DFT results

rev-vdW-DF2 run on reaction Ru(EtCp)(dmpd)* → Ru(cyclo[C(CHCH3)CHCHCHCH])(dmpd)* + H* on Ru(0001) precovered with 1.3 dmpd per nm², 1.59 nm² cell, dmpd: 2,4-dimethylpentadienyl (remark: this method missed its lab check on clean surfaces' barriers; it binds differently on the clean surface) finished: energy of the transition state less that on the clean surface, both relative to the gas = 0.55 eV